Calculated properties

## IGZO (P2/m), Al_Ga-V_O associate, Ga and Zn ordered in rows, charge 0, on the O site with 2 Ga at 1.88 to 2.15 Å and 2 Zn at 1.97 Å, atom: O with 1 Al at 1.76 Å, 2 Zn at 2.00 to 2.01 Å and 1 Ga at 2.23 Å, 1.8 Å from the defect
r2SCAN ΔSCF results
remark: such values missed their lab check
O 1s XPS chemical shift vs. the equivalent site in the defect-free crystal: -0.03 eV
ΔE_B(O 1s) relative to the perfect-crystal O site average: 0.05 eV
initial-state component of the oxygen 1s XPS chemical shift, referenced to the same crystallographic site in the defect-free host: -0.09 eV
final-state contribution to the O 1s core-level shift relative to the same site in the perfect crystal: 0.06 eV